{"compound": "ordered BaGe₃Te₃.₅Se₀.₅", "space_group": "Cm, no. 8", "method": "DFT-PBEsol", "formation energy [eV/atom]": -0.5}
{"compound": "CaCoNiGe₂", "space_group": "I4̄m2, no. 119", "method": "hybrid DFT (HSE06)", "remark": "doubtful: it includes the strain energy of another functional's geometry", "formation energy [eV/atom]": -0.5}
{"compound": "Zr₃Zn₂O", "space_group": "P4₁32, no. 213", "method": "DFT-PBEsol", "formation energy [eV/atom]": -1.1}
{"compound": "FeSN", "space_group": "Pmn2₁, no. 31", "method": "rVV10", "remark": "doubtful: it includes the strain energy of another functional's geometry", "formation energy [eV/atom]": -0.1}
{"compound": "Ba₂NiB₂O₆", "space_group": "C2/m, no. 12", "method": "AM05", "remark": "doubtful: it includes the strain energy of another functional's geometry", "formation energy [eV/atom]": -2.4}
{"compound": "Rb₂Li₂ThO₄", "space_group": "C2/m, no. 12", "method": "r²SCAN+D3(BJ)-ATM", "formation energy [eV/atom]": -2.5}
{"compound": "Bi2In2GaSbSe9", "space_group": "Cm", "method": "r²SCAN+D4", "remark": "doubtful: it includes the strain energy of another functional's geometry", "formation energy [eV/atom]": -0.5}
{"compound": "BaAgF₅", "space_group": "P1̄, no. 2", "method": "r²SCAN+D3(BJ)-ATM", "remark": "doubtful: it includes the strain energy of another functional's geometry", "formation energy [eV/atom]": -2.5}
{"compound": "Pt₆Al₅In₃Si", "space_group": "R3, no. 146", "method": "r²SCAN+SOC", "formation energy [eV/atom]": -0.8}
{"compound": "ZrFe₄SiGe", "space_group": "Cmmm, no. 65", "method": "hybrid DFT (HSE06)", "remark": "doubtful", "formation energy [eV/atom]": -0.3}
{"compound": "Zr5NbC6", "space_group": "C2/m", "method": "hybrid DFT (HSE06)", "remark": "doubtful: it includes the strain energy of another functional's geometry", "formation energy [eV/atom]": -1.0}
{"compound": "VSn₂Se₆", "space_group": "C2/m, no. 12", "method": "r²SCAN+D3(BJ)", "formation energy [eV/atom]": -0.5}